formula; symmetry; method; θD^el [K]
Li2PbSSe2; #36; DFT (PBEsol); 160.1